Computed values

SnIn2Ag5 (#47), neutral antisite Ag on the Sn sublattice (Ag(Sn)), 32-atom cell, chemical potentials of the pure elements | SOGGA11 (remark: doubtful: it includes the strain energy of another functional's geometry) | formation energy: -0.3 eV
NaAsS2 (#9), neutral vacant Na site (Va(Na)), 32-atom cell, chemical potentials of the pure elements | mBEEF (remark: doubtful: it includes the strain energy of another functional's geometry) | formation energy: 3.7 eV
Ga7P3Sb4 (#8), neutral vacant P site (Va(P)) (site 3 of 3), 42-atom cell, chemical potentials of the pure elements | PET-MAD-S 1.6 (machine-learned potential) | formation energy: 2.5 eV
AlNiIrY2 (#44), neutral vacant Ir site (Va(Ir)), 30-atom cell, chemical potentials of the pure elements | BEEF-vdW (remark: doubtful: it includes the strain energy of another functional's geometry) | formation energy: 2.6 eV
Zn8SeTe7 (P3m1), neutral Te vacancy (site 2 of 7), 48-atom cell, from the pure elements | HSE06 (remark: doubtful: it includes the strain energy of another functional's geometry) | formation energy: 3.3 eV
Ag2BaSiSTe3 (#1), neutral antisite S on the Si sublattice (S(Si)), 32-atom cell, chemical potentials of the pure elements | PBEsol | formation energy: 2.0 eV
TlCs2Cl5 (#107), neutral vacant Cs site (Va(Cs)), 32-atom cell, chemical potentials of the pure elements | BEEF-vdW (remark: doubtful: it includes the strain energy of another functional's geometry) | formation energy: 5.6 eV
Al2CuNiIr2Ti2 (#115), neutral antisite Ni on the Al sublattice (Ni(Al)), 32-atom cell, chemical potentials of the pure elements | r²SCAN+rVV10 | formation energy: 1.8 eV